Simulation summary

Within rev-vdW-DF2, Zn substituting for Ga in In3GaSe4 (space group P3m1) (1 in 4) (remark: doubtful: the moment doesn't fit the electron count, so bands are partly filled on this k-mesh) is found to have a cell spin magnetic moment of 0.552 μ_B and a max. atomic spin moment ms of 0.029 μ_B. W substituting for Sn in stannite Cu2CdSnSe4 (space group I-42m) (1 in 4) was studied in r²SCAN+D3(BJ)-ATM, where its cell spin magnetic moment equals 1.926 μ_B and its max. atomic spin moment ms equals 1.215 μ_B. Si substituting for As (next to 4 Al) in Al2BP2As (space group P3m1) (1 in 8) was studied in LDA (remark: doubtful: the moment doesn't fit the electron count, so bands are partly filled on this k-mesh), where its cell spin magnetic moment equals 0.556 μ_B and its max. atomic spin moment ms equals 0.087 μ_B. N_O (site 2 of 3) in MoO5Zr (space group C2/c) (10% N substitution) was studied in r2SCAN, where its cell spin magnetic moment equals 1 μ_B and its max. atomic spin moment ms equals 0.401 μ_B. N_O in Fr2NiO2 (space group I4/mmm) (1 in every 10 substituted) was studied in r2SCAN, where its cell spin magnetic moment equals 9 μ_B and its max. atomic spin moment ms equals 1.310 μ_B. Neutral v_Hf in Br6Cu2Hf (space group R-3) (36-atom host supercell) was studied in rev-vdW-DF2, where its cell spin magnetic moment equals 4 μ_B and its max. atomic spin moment ms equals 0.308 μ_B. Neutral v_Cu in cubic Cr2CuO4 (28-atom host supercell) was studied in HSE06 (remark: doubtful), where its cell spin magnetic moment equals 19 μ_B and its max. atomic spin moment ms equals 2.823 μ_B. La_Nb in zeta-Nb2O5 (1 in every 8 substituted) was studied in r²SCAN-L, where its cell spin magnetic moment equals 2 μ_B and its max. atomic spin moment ms equals 0.927 μ_B. Within PBEsol, W_V in sulvanite-type Cu3Te4V (1 in every 4 substituted) (remark: doubtful: the moment doesn't fit the electron count, so bands are partly filled on this k-mesh) is found to have a cell spin magnetic moment of 0.703 μ_B and a max. atomic spin moment ms of 0.237 μ_B. Within WC, Ge_Nb in M-fergusonite LuNbO4 (1 in every 4 substituted) is found to have a cell spin magnetic moment of 0.999 μ_B and a max. atomic spin moment ms of 0.186 μ_B. Within WC, neutral H_i in CaF6NaY (space group P3) (27-atom host supercell) is found to have a cell spin magnetic moment of 1 μ_B and a max. atomic spin moment ms of 0.450 μ_B. Within r2SCAN, neutral v_Fe in CdFe2O4 (space group I41/amd) (28-atom host supercell) is found to have a cell spin magnetic moment of 2 μ_B and a max. atomic spin moment ms of 4.023 μ_B. S_O (site 1 of 6) in CoI2O6 (space group P21) (1 in every 24 substituted) was studied in r2SCAN, where its cell spin magnetic moment equals 12 μ_B and its max. atomic spin moment ms equals 2.637 μ_B. Te_I (3-fold site) in Cs2I5Li3 (space group C2/m) (6.67% Te substitution) was studied in vdW-DF-cx, where its cell spin magnetic moment equals 1 μ_B and its max. atomic spin moment ms equals 0.783 μ_B. Within r2SCAN, Li_Ge in GeS2 (space group I-42d) (1 in every 10 substituted) is found to have a cell spin magnetic moment of 3 μ_B and a max. atomic spin moment ms of 0.363 μ_B. Te_Br in As3BrO6Pb2 (space group P21/m) (1 in every 4 substituted) was studied in r²SCAN+rVV10, where its cell spin magnetic moment equals 1 μ_B and its max. atomic spin moment ms equals 0.618 μ_B.